| formula | symmetry | case | method | remark | result |
|---|---|---|---|---|---|
| ZrTe2 | P-3m1 | - | PBE+D3(BJ) | - | density of states N(E) averaged over approximately E_F ± 0.2 eV 0.336 states/eV per atom; average Fermi velocity 5.309 10⁵ m/s; polycrystalline shear modulus in the Voigt-Reuss-Hill approximation 25.68 GPa; E_Hill 61.50 GPa; C11 74.86 GPa; C12 14.54 GPa |
| ordered W0.75Mo0.25Se1.25Te0.75 | P3m1 | - | LDA | doubtful: it includes the strain energy of another functional's geometry | E_f -0.42 eV/atom |
| BiSb3SeTe5 | Cm | -1% biaxial strain in the (001) plane | r²SCAN+D3(BJ) | - | distance from tellurium to the furthest atom in its first coordination sphere 3.229 Å; ε_⊥ (normal to the (001) plane) 1.099 % |
| MnCoSb2As2 | Pm | at 8 GPa | PBE | - | distance from manganese to the furthest atom in its first coordination sphere 2.556 Å; (V − V_0)/V_0 -9.323 % |